Crystal; Symmetry; Method; Result; measured
Y6AuSe3S2; C2/m, No. 12; r2SCAN meta-GGA; "elastic tensor component C44 62.0 GPa; elastic tensor component C55 60.2 GPa; elastic tensor component C66 46.4 GPa; elastic tensor component C15 -22.1 GPa; elastic tensor component C25 22.1 GPa; elastic tensor component C35 -1.9 GPa"; -
Nb2Pt9Al; P4/mmm, No. 123; r2SCAN meta-GGA; "volume-normalized absorption cross section of a small nanosphere in water (400–700 nm) 7.0 μm²/μm³; volume-normalized absorption cross section of a small nanosphere in water (700–1350 nm) 3.1 μm²/μm³"; -
SrCu2Se2; Pnma, No. 62; r2SCAN shifted to the HSE06 gap; "refractive index in the long-wavelength limit 2.82; electronic dielectric constant 7.95; RI at 589 nm 3.17; optical anisotropy Δn in the long-wavelength limit 0.129; optical birefringence at 589 nm 0.411; direct absorption onset at α = 1 μm⁻¹ 1.60 eV"; -
C16H13Cl5CoN4; P-1, No. 2; r2SCAN+rVV10; "cobalt electric field gradient (V_zz) 1.11 ×10²¹ V/m²; Co quadrupolar asymmetry parameter η_Q 0.99; magnitude of the Co quadrupole coupling constant 11.3 MHz; highest nuclear quadrupole resonance frequency of cobalt 2.16 MHz"; -
Ba2CuAgSb2; P-6m2, No. 187; r2SCAN+rVV10; "Ba 5p PDOS per atom integrated over occupied states 6.0; Ba 5p-band center vs. VBM (occupied states) -14.10 eV; Cu 3d PDOS per atom integrated over occupied states 9.9; Cu 3d-band center vs. VBM (occupied states) -2.99 eV; Ag 4d PDOS per atom integrated over occupied states 9.9; Ag 4d-band center vs. VBM (occupied states) -5.37 eV"; -
W3MoTe6Se2; P-6m2, No. 187; HSE06 hybrid DFT; "computed direct band gap 0.33 eV; computed SOC-corrected band gap 0.00 eV"; -
NaLaCr2O8; I-4m2, No. 119; r2SCAN meta-GGA; "minimum chromium–oxygen bond distance d_min 1.64 Å; minimum lanthanum–oxygen bond distance d_min 2.45 Å; minimum sodium–oxygen bond distance d_min 2.47 Å"; -
Y8GeSe4S3; R-3m, No. 166; r2SCAN meta-GGA; "absorptive part of the interband relative permittivity at 3 eV 4.2; absorptive part of the interband relative permittivity at 5 eV 6.1"; -
PbTaNbO6; P-31c, No. 163; HSE06 hybrid DFT; computed bandgap energy 3.47 eV; -
La6Ir2PtN; P2_1/c, No. 14; r2SCAN meta-GGA; "nitrogen electric field gradient (V_zz) -1.35 ×10²¹ V/m²; N quadrupolar asymmetry parameter η_Q 0.75; magnitude of the N quadrupole coupling constant 0.665 MHz; highest nuclear quadrupole resonance frequency of nitrogen 0.624 MHz"; -
CsAcSeS; R3m; r2SCAN+rVV10; splitting of the top two valence bands 0.00 eV; -
Gd3TaO7; Cmcm, No. 63; r2SCAN meta-GGA; "pressure derivative of the band gap -14.2 meV/GPa; computed dE_g/d ln V 2.04 eV; computed direct band gap deformation potential ∂E_g,dir/∂ln V 3.04 eV; d ln M/d ln V 0.02; bulk modulus B 144 GPa"; -
La2PdGa7; P-4m2, No. 115; r2SCAN meta-GGA; "average net Bader charge per La atom 1.48 e; average net Bader charge per Pd atom -0.90 e; average net Bader charge per Ga atom -0.29 e"; -
BaPt2O6; P-31m, No. 162; r2SCAN meta-GGA; bulk modulus B 96 GPa; -
topaz (Al2SiO4F2); -; r2SCAN meta-GGA; "modulus of rigidity (G) 116 GPa; Young's modulus E 282 GPa; Poisson's ratio (μ) 0.21; density ρ 3.56 g/cm^3; bulk modulus B 164 GPa; universal elastic anisotropy index 0.12"; Young's modulus 300 GPa (topaz), density 3.56 g/cm³ (topaz, F end member), bulk modulus 170.1 GPa (topaz, single crystal, 293 K, Reuss value from single-crystal elastic constants)
C6H11BrN2O; P-1, No. 2; r2SCAN+rVV10; electron effective mass 14.00 m0; -